Computed values

Formula, System, Theory, Remark, "Defect-induced Al 2p core-level binding-energy shift without final-state effects, for an individual atom 2.9 Å from the defect centre [eV]", "Defect-induced ΔEB(O 1s) (initial state, averaged over 2 atoms 3.0 Å from the defect center) [eV]", "Defect-induced W 4f core-level binding-energy shift without final-state effects, for an individual atom 3.3 Å from the defect centre [eV]", "Defect-induced O 1s core-level binding-energy shift without final-state effects, for an individual atom 3.4 Å from the defect centre [eV]", "Defect-induced ΔEB(W 4f) (initial state, averaged over 2 atoms 3.5 Å from the defect center) [eV]", "Defect-induced W 4f core-level binding-energy shift without final-state effects, for an individual atom 3.7 Å from the defect centre [eV]"
W(110)/a-Al₂O₃/W(110) (+6.2 O/nm²), "N on O's site (1.2 Å outside the electrode's outer plane; nearest its centre are N at 0.0 Å, Al at 1.8 Å and W at 2.0 Å) in a stack", PBEsol on r2SCAN geometries, "atoms' shifts narrowly missed their lab check; one small model of the interface; the stack has a lower, rebuilt form", -0.08, -0.15, 0.02, -0.08, 0.00, -0.02